Calculated properties

BaCe₂FeS₅ [I4/mcm] was studied in DFT (r2SCAN), where its formation energy per atom equals -2.0 eV atom⁻¹.

Within r2SCAN+U, Na2SrNpBr8 [P2/m] is found to have a formation energy per atom of -1.9 eV atom⁻¹.

Br₆LiNaSr₂ [R3] was studied in r2SCAN+rVV10, where its formation energy per atom equals -2.1 eV atom⁻¹.

Within DFT (r2SCAN), Ta3NbCr8 [P3m1] is found to have a formation energy per atom of 0.1 eV atom⁻¹.

AlMg₂N₄Ta [Pmn2₁] was studied in DFT (r2SCAN), where its formation energy per atom equals -1.3 eV atom⁻¹.

FeGa₂Ti₂ [I4₁/amd] was studied in DFT (r2SCAN), where its formation energy per atom equals -0.4 eV atom⁻¹.

C12H11NO3S2 [P-1] was studied in r2SCAN+rVV10, where its formation energy per atom equals -0.2 eV atom⁻¹.

CaCu₃O₁₄P₄ [P2₁/c] was studied in DFT (r2SCAN), where its formation energy per atom equals -2.1 eV atom⁻¹.

Within DFT (r2SCAN), Ge₄MnSe₅ [I4] is found to have a formation energy per atom of -0.3 eV atom⁻¹.

Fr2CoSe2 [Ibam] was studied in r2SCAN+rVV10, where its formation energy per atom equals -1.0 eV atom⁻¹.

Within DFT (r2SCAN), In₇Pd₂Sc [I4/mmm] is found to have a formation energy per atom of -0.5 eV atom⁻¹.

Within DFT (r2SCAN), In₃Pd₂Ru [P4/mmm] is found to have a formation energy per atom of -0.4 eV atom⁻¹.

Within r2SCAN+U, MgCr3O(PO4)3 [P21/m] is found to have a formation energy per atom of -2.5 eV atom⁻¹.

Li₂O₁₀Si₃V₃ [C2/c] was studied in r2SCAN+U, where its formation energy per atom equals -2.7 eV atom⁻¹.

MoNi₁₄V [P4/mmm] was studied in DFT (r2SCAN), where its formation energy per atom equals 0.0 eV atom⁻¹.

Within DFT (r2SCAN), FrLiS₂Zn [I4̄m2] is found to have a formation energy per atom of -1.3 eV atom⁻¹.

Within DFT (r2SCAN), FePd₉Te₂ [P4/mmm] is found to have a formation energy per atom of -0.2 eV atom⁻¹.

Within DFT (r2SCAN), MgAg4In [C2/m] is found to have a formation energy per atom of -0.1 eV atom⁻¹.

Within DFT (r2SCAN), AlLa₈Mg₂ [C2/m] is found to have a formation energy per atom of -0.1 eV atom⁻¹.

Within DFT (r2SCAN), HfPSbTi [P3̄m1] is found to have a formation energy per atom of -1.1 eV atom⁻¹.

Ra2AmMoO6 [Fmmm] was studied in r2SCAN+U, where its formation energy per atom equals -2.8 eV atom⁻¹.

Ir₂MnTe₆ [C2/m] was studied in DFT (r2SCAN), where its formation energy per atom equals -0.3 eV atom⁻¹.

Within DFT (r2SCAN), AgO₃Pt [R3̄] is found to have a formation energy per atom of -0.4 eV atom⁻¹.

Mg2CrWO6 [P21/c] was studied in r2SCAN+U, where its formation energy per atom equals -2.5 eV atom⁻¹.